First-principles data

| Formula | Space group | Case | observed | Theory | Remark | Theoretical smallest direct gap [eV] |
|---|---|---|---|---|---|---|
| ScAlN2 | P-4m2 | - | - | GW (G₀W₀@PBE) | - | 4.160 |
| ZnTe | F-43m, No. 216 | - | band gap = 2.25 eV (zinc blende) | GW (G₀W₀@PBEsol) | - | 1.907 |
| K<sub>4</sub>ZnP<sub>2</sub> | R-3m, No. 166 | - | - | GLLB-SC | - | 3.176 |
| Mg<sub>4</sub>Te<sub>3</sub>S | Cm, No. 8 | - | - | AM05 | - | 1.910 |
| HfZr<sub>3</sub>O<sub>8</sub> | Pmm2, No. 25 | (100)-plane biaxial strain: +0.8% | - | optB88-vdW | - | 4.225 |
| Pb3Zr2TiO9 | Cm | +2.25% uniaxial strain along [001] | - | HSEsol | - | 4.167 |
| LaAgOS | P3m1 | - | - | GGA-PBEsol | doubtful: the gap is so narrow that the bands may be crossed or inverted | 0.066 |
| Pb2Hg3SeTe4 | Imm2 | - | - | HSE | - | 1.221 |